Calculations on MgPtAgIn (F-43m, #216) (in the unit cell of MgPtCuIn) with hybrid DFT (HSE06) yield a DOS near E_F (about ±0.2 eV) of 0.236 states/eV per atom and a mean carrier speed at the Fermi energy of 14.02 10⁵ m/s.
With DFT (LDA), we obtain for Ti4C (I41/amd, #141) (in the unit cell of V4C) a DOS near E_F (about ±0.2 eV) of 0.981 states/eV per atom.
Calculations on PdPt2Sb2 (R-3m, #166) (uniaxial [1-100] strain of +1%) with DFT (r2SCAN) yield a DOS near E_F (about ±0.2 eV) of 0.356 states/eV per atom, a strain-induced change in total energy of 0.413 meV per atom and a stress along the uniaxial loading direction (positive for tension) of 0.653 GPa.
With DFT-PBEsol, we obtain for PbWO3 (Pm-3m, #221) a DOS near E_F (about ±0.2 eV) of 0.403 states/eV per atom, a Hill-averaged shear modulus G_H of 40.92 GPa, a Hill Young's modulus E_H of 115.6 GPa, a C11 of 358.2 GPa, a C12 of 150.6 GPa and a C44 of 19.37 GPa.
With WC, we obtain for Mn2InGa2 (Cmmm, #65) (remark: not the ground state) a DOS near E_F (about ±0.2 eV) of 0.666 states/eV per atom, a spin polarization near E_F of -32.57 % and a maximum spin magnetic moment on a single atom of 2.780 μ_B.
Calculations on TaMo2 (Cmcm) with DFT-PBEsol yield a DOS near E_F (about ±0.2 eV) of 0.506 states/eV per atom, a Hill-averaged shear modulus G_H of 109.6 GPa, a Hill Young's modulus E_H of 287.9 GPa, an intraband plasma frequency ω_p (isotropic average) of 7.380 eV, a (ρλ)_avg over directions of 7.503 10⁻¹⁶ Ω m² and a ν_VRH of 0.314.
Calculations on NbTiAl (Imma, #74) with DFT-PBEsol yield a DOS near E_F (about ±0.2 eV) of 0.884 states/eV per atom, a Hill-averaged shear modulus G_H of 76.53 GPa, a Hill Young's modulus E_H of 194.2 GPa, an intraband plasma frequency ω_p (isotropic average) of 3.923 eV, a (ρλ)_avg over directions of 10.87 10⁻¹⁶ Ω m² and a ν_VRH of 0.269.
Calculations on CuZn3Te4 (P-43m, #215) (biaxially strained by +2% in the (110) plane) with DFT (LDA) (remark: doubtful: the k-mesh, or the interpolation on it, may be too coarse) yield a DOS near E_F (about ±0.2 eV) of 0.450 states/eV per atom.
Calculations on Li2Ga (Cmcm, #63) (uniaxial [010] strain of +2%) with r2SCAN+SOC yield a DOS near E_F (about ±0.2 eV) of 0.219 states/eV per atom, a strain-induced change in total energy of 0.982 meV per atom and a stress along the uniaxial loading direction (positive for tension) of 0.930 GPa.
With HISS, we obtain for Zr2CuAs4 (P-4m2, #115) (under biaxial strain of +1.5% in the (001) plane, other dimensions fixed) a DOS near E_F (about ±0.2 eV) of 0.145 states/eV per atom, a strain-induced change in total energy of 7.619 meV per atom and a mean biaxial stress (tension positive) of 4.298 GPa.
With DFT-PBEsol, we obtain for CrTiCoSi (F-43m, #216) a DOS near E_F (about ±0.2 eV) of 1.067 states/eV per atom, a mean carrier speed at the Fermi energy of 1.378 10⁵ m/s, a spin polarization near E_F of -88.88 %, a Hill-averaged shear modulus G_H of 94.05 GPa, a Hill Young's modulus E_H of 246.9 GPa and a C11 of 327.2 GPa.
Calculations on PtSSe (R-3m) (+5.4% shear strain between [1-100] and [0001]) with DFT (LDA) yield a DOS near E_F (about ±0.2 eV) of 0.151 states/eV per atom, a strain-induced change in total energy of 1.611 meV per atom and a τ_shear of 0.330 GPa.
Calculations on Ti6In2O (P-3m1, #164) with DFT (LDA) yield a DOS near E_F (about ±0.2 eV) of 1.112 states/eV per atom.
Calculations on CoN (F-43m, #216) with DFT-PBEsol yield a DOS near E_F (about ±0.2 eV) of 0.706 states/eV per atom, a mean carrier speed at the Fermi energy of 5.068 10⁵ m/s, a Hill-averaged shear modulus G_H of 52.97 GPa, a Hill Young's modulus E_H of 149.5 GPa, a C11 of 329.1 GPa and a C12 of 254.0 GPa.
With DFT (LDA), we obtain for ScHfIr2 (I4/mmm, #139) a DOS near E_F (about ±0.2 eV) of 0.497 states/eV per atom and a mean carrier speed at the Fermi energy of 5.134 10⁵ m/s.
Calculations on MgPt2Al (I4/mmm) with DFT-PBEsol yield a DOS near E_F (about ±0.2 eV) of 0.239 states/eV per atom, a mean carrier speed at the Fermi energy of 9.906 10⁵ m/s, a Hill-averaged shear modulus G_H of 68.00 GPa, a Hill Young's modulus E_H of 180.4 GPa, a C11 of 235.8 GPa and a C12 of 140.2 GPa.
With DFT (r2SCAN), we obtain for MoIr5 (Cmmm, #65) (under 8 GPa) a DOS near E_F (about ±0.2 eV) of 0.664 states/eV per atom.
With hybrid DFT (HSE06), we obtain for Cu (Fm-3m, #225) (uniaxial [110] strain of +2%) a DOS near E_F (about ±0.2 eV) of 0.225 states/eV per atom and a mean carrier speed at the Fermi energy of 14.50 10⁵ m/s.
With hybrid DFT (HSE06), we obtain for CuGaW2O6 (R3, #146) (under biaxial strain of +1.6% in the (0001) plane, other dimensions fixed) a DOS near E_F (about ±0.2 eV) of 0.397 states/eV per atom, a strain-induced change in total energy of 6.830 meV per atom and a mean biaxial stress (tension positive) of 6.189 GPa.
Calculations on Pt7Sn (Fm-3m, #225) with LDA (VWN) yield a DOS near E_F (about ±0.2 eV) of 1.125 states/eV per atom.
Calculations on Ta4CuNi2 (Cmmm, #65) with DFT-PBEsol yield a DOS near E_F (about ±0.2 eV) of 0.947 states/eV per atom.
With TM, we obtain for Ge3C (R-3m) (+1.6% biaxial strain in the (0001) plane) a DOS near E_F (about ±0.2 eV) of 0.067 states/eV per atom.
With r2SCAN+SOC, we obtain for SiB (R3m, #160) a DOS near E_F (about ±0.2 eV) of 0.213 states/eV per atom and a mean carrier speed at the Fermi energy of 13.33 10⁵ m/s.
With DFT (LDA), we obtain for ZrMo3C4 (I4/mmm, #139) (in the unit cell of ZrTa3C4) a DOS near E_F (about ±0.2 eV) of 0.611 states/eV per atom.